First-principles data

At the HSE12 level, intermetallic V5W4 (P-3m1) shows an average DOS within approximately ±0.4 eV of the Fermi level of 0.699 states/eV per atom.